First-principles data

formula & symmetry & case & method & remark & ω$_{max}$(Γ) [cm-1] \\
\hline
TiNb$_{5}$ & Cmmm, orthorhombic & - & DFT (r2SCAN) & without LO-TO splitting & 220 \\
HgCd3O4 & Pmmm & +3% uniaxial strain along [010], other dimensions held & DFT (r2SCAN) & without LO-TO splitting & 402 \\
Sr2ZnSbAs & Cmc21 & - & DFT (r2SCAN) & without LO-TO splitting & 225 \\
SnGe$_{2}$STe$_{2}$ & P3m1, trigonal & - & DFT (PBEsol) & without LO-TO splitting & 207 \\